First-principles data

PtCu5 in Cm, neutral Cu-on-Pt antisite, 36-atom cell, Cu-rich by PET-OMat-S (machine-learned potential) -> formation energy 0.0 eV
SrCo2GeP in I4mm, tetragonal, (100)-oriented surface, 3.8 Å film by r²SCAN -> mean nearest-neighbour (NN) spacing 2.362 angstrom, vertical distance between the film's topmost and bottommost nuclei 4.174 angstrom, closest atom–atom distance 2.114 angstrom
Ba2PtGa in R3m, rhombohedral, (11-20)-oriented surface, 9.0 Å film by HISS -> N(E) within ~0.2 eV of E_F 0.630 states/eV per atom
orthorhombic silicon diarsenide, 2D form, 2 layers by HISS -> ionization potential (IP) 5.8 eV
SrFeO2Cl in C2/m, (100) surface, 9.5 Å film by PBEsol (remark: not the ground state) -> work function Φ 4.6 eV
ZrNi5Pt3 in Imm2, orthorhombic by r²SCAN -> volume 13 Å³/atom
BiAlO3, (001) film, about 10 Å thick (on the ordered crystal's own axes), with Ga for the outermost Bi by LDA -> ionization potential (IP) 5.6 eV
VAu3 in P4/nmm, tetragonal, (101)-oriented surface, 9.1 Å film by r²SCAN-L (remark: doubtful: it includes the strain energy of another functional's geometry) -> surface energy 1.1 J m⁻²
SC16 gallium arsenide, iron dopant on a gallium site (Fe_{Ga}), 1 in 16 by r²SCAN -> substitutional energy 1.3 eV
Cs2Rb2OAt2 in I4/mmm, tetragonal, (100)-oriented surface, 8.5 Å film by LDA -> CBM depth below vacuum 2.6 eV
Si4CGe3 in C2, monoclinic, neutral copper in an interstitial position (Cu_{i}), 64-atom cell, from the pure elements by PET-OMat-S+D3(BJ) (machine-learned potential) -> formation energy 1.4 eV
NaSr2TlCl6 in R3, rhombohedral, scandium dopant on a strontium site (Sc_{Sr}) (site 2 of 2), 1 in 8 by HSE06 -> calculated maximum gap around the Fermi energy 3.940 eV, calculated HOMO-LUMO gap 1.680 eV, cell spin magnetic moment 1 μB, largest atomic spin magnetic moment 0.791 μB
ZrTiSnS6, 2D form by HSE06 -> CBM depth below vacuum 5.6 eV
YFe2Ge2 in I4/mmm, tetragonal, (100)-oriented surface, 5.9 Å film by optB88-vdW -> magnetization M 0.7 μ_B/atom
Ba2Cu2O3, film with its surfaces parallel to the (100) planes, about 13 Å thick (on the ordered crystal's own axes), with Sr for the outermost Ba by r²SCAN -> ionization potential (IP) 3.9 eV
CuInSn, film with its surfaces parallel to the (101) planes, about 11 Å thick ({111} on the underlying cubic axes), with Pd for the outermost In by PBEsol -> work function Φ 4.4 eV